First-principles data

formula & symmetry & theory & theoretical VBM–CBM gap [eV] \\
\hline
Co$_{4}$ScBaP$_{4}$ & P4/mmm & DFT-r2SCAN & 0.00 \\